Calculations on MnP-type PdGe in Pnma with r2SCAN yield a mean linear CTE at 300 K of 12.4 ppm/°C, a direction-averaged linear thermal expansivity at 300 K from a full quasi-harmonic calculation of 13.4 ppm/°C, an electronic thermal expansion coefficient α_el of 0.1 ppm/°C, a mean Gruneisen coefficient γ(300 K) of 2.00, a (∂P/∂T)_V at 300 K of 4.9 MPa/K and a zero-point volume expansion of 0.41 % of volume. Calculations on CuAu-ordered Ga0.5Al0.5N with r2SCAN yield a mean linear CTE at 300 K of 3.4 ppm/°C, an average linear thermal expansion coefficient between 300 and 1000 K of 5.1 ppm/°C, a direction-averaged linear thermal expansivity at 300 K from a full quasi-harmonic calculation of 3.4 ppm/°C, a mean Gruneisen coefficient γ(300 K) of 0.82, a (∂P/∂T)_V at 300 K of 2.0 MPa/K and a zero-point volume expansion of 0.75 % of volume.